the NbSe3(001) (P21/m)/BaTiO3(11-20) (R3m) interface was studied in r2SCAN+rVV10 (remark: this method failed a lab check: work of separation), where its ideal work of separation equals 0.68 J/m². Within HSE06+SOC, the MgSSe (Se fraction 0.875)/CdS heterojunction (substrate: InP(001)) is found to have a barrier height for electrons going from MgS0.125Se0.875 to CdS of -1.238 eV, a barrier height for holes going from MgS0.125Se0.875 to CdS of -0.245 eV, a calculated band gap of MgS0.125Se0.875 of 3.575 eV and a calculated band gap of CdS of 2.092 eV. Within r2SCAN+rVV10 with HSE06 band edges, an YZn(110) (Pm-3m)/ScVO4(110) (I41/amd) Schottky contact (remark: this method failed a lab check: a barrier's change between two metals on one substrate) is found to have an n-type Schottky barrier height of 0.37 eV and a p-type Schottky barrier height of 3.77 eV. Within r2SCAN+rVV10 with dielectric-dependent hybrid r2SCAN band edges, CuAlSe2(101) (I-42d) on an AgAlS2(101) (I-42d) substrate (remark: not checked against measurements) is found to have a barrier height for holes going from CuAlSe2 to AgAlS2 of 1.29 eV and a barrier height for electrons going from AgAlS2 to CuAlSe2 of 0.04 eV.